First-principles data

tetragonal TiNbPdZn in P4mm, tetragonal, neutral titanium on the palladium site (TiPd), 32-atom cell / DFT (PBEsol) / density of states N(E) averaged over approximately EF ± 0.4 eV 0.899 states/eV per atom
tetragonal Ta10W8CoRu in I4/mmm, tetragonal / r2SCAN meta-GGA / density of states N(E) averaged over approximately EF ± 0.4 eV 0.630 states/eV per atom / ΔH_mix relative to Ta5W4Ru (P4/mmm) and Ta5W4Co (P4/mmm) 7.497 meV/atom
tetragonal Ca2Pt4CuGe3 in P-4m2, tetragonal, neutral copper on the germanium site (CuGe) (4-fold site), 30-atom cell / DFT (PBEsol) / density of states N(E) averaged over approximately EF ± 0.4 eV 0.457 states/eV per atom
hexagonal Sc2Ni3Si in P6_3/mmc, hexagonal / DFT (PBEsol) / density of states N(E) averaged over approximately EF ± 0.4 eV 0.608 states/eV per atom
cubic W4AlSe8 in F-43m, cubic / HISS / density of states N(E) averaged over approximately EF ± 0.4 eV 0.543 states/eV per atom
Al4HfZr2C6 in R-3m, neutral C vacancy (next to 3 Al and 3 Zr), 52-atom cell / HSE06 hybrid DFT / density of states N(E) averaged over approximately EF ± 0.4 eV 0.117 states/eV per atom
HfNb4WC4 in P-1, neutral C vacancy (next to 1 Hf, 3 Nb and 2 W), 30-atom cell / HSE06 hybrid DFT / density of states N(E) averaged over approximately EF ± 0.4 eV 0.288 states/eV per atom
tetragonal Hf4RhCu in P4/mmm, tetragonal, neutral missing hafnium atom (VHf) (next to 4 Cu and 9 Hf), 24-atom cell / HSEsol / density of states N(E) averaged over approximately EF ± 0.4 eV 0.653 states/eV per atom
Ca6InO8 in Fm-3m, neutral O vacancy (6-fold site), 30-atom cell / r2SCAN meta-GGA / density of states N(E) averaged over approximately EF ± 0.4 eV 0.008 states/eV per atom
monoclinic Ag5AuO4 in C2/m, monoclinic / r2SCAN meta-GGA / density of states N(E) averaged over approximately EF ± 0.4 eV 0.512 states/eV per atom / ΔH_mix relative to Ag3O2 (R-3m) and Au3O2 (R-3m) -14.06 meV/atom
Hf4AuZnC2 in P-6m2, B substituting for C, 1 in 8 / HSE06 hybrid DFT / density of states N(E) averaged over approximately EF ± 0.4 eV 0.455 states/eV per atom
triclinic CsVS3 in P-1, triclinic, barium substituting for cesium (Ba(Cs)), 25% Ba / r2SCAN meta-GGA / density of states N(E) averaged over approximately EF ± 0.4 eV 0.236 states/eV per atom / spin polarisation near the Fermi level 79.35 % / total magnetic moment per cell 5 Bohr magnetons / maximum spin magnetic moment on a single atom 1.196 Bohr magnetons